Task: estimate the SG4 result for rhombohedral Hg2S3Te2Zn3 in No. 160.
Answer: calculated bandgap energy 0.00 eV

Task: estimate the HSE06 result for cubic FeGaHfIr in No. 216.
Answer: calculated bandgap energy 1.10 eV

When Mg0.5Zn0.5O (alloy) is measured, the band gap is 4.5 eV (film, metastable solid solution).
Q: What does AM05+U give for monoclinic MgO2Zn in No. 12 (-3% uniaxial strain along [010])?
A: The calculated bandgap energy is 2.89 eV.

Task: estimate the LAK result for tetragonal AlO2SSb in No. 99.
Answer: calculated bandgap energy 1.87 eV